First-principles data

interstitial H near the interface of amorphous SiO2 on monolayer MoS2, 5.1 Å into the amorphous SiO2 from interface 2, bonded to 1 O at charge +1, bonded to 1 Si at charge -1
functional: HSE06+D3(BJ)
remark: one site in one model; shallow levels aren't counted; its depth differs with its charge
thermodynamically stable charge state for a Fermi energy at the VBM of single-layer MoS2: 1 e
ground-state defect charge q with εF at the monolayer MoS2 conduction-band minimum: -1 e

V_S + 2F defect close to the a-Al2O3/1L-MoS2 interface, 1.5 Å from interface 1 in monolayer MoS2
functional: HSE06+D3(BJ)
remark: one site in one model; shallow levels aren't counted; includes a wider rearrangement of the stack; its depth differs with its charge
thermodynamically stable charge state for a Fermi energy at the VBM of single-layer MoS2: 0.00 e
ground-state defect charge q with εF at the monolayer MoS2 conduction-band minimum: -2 e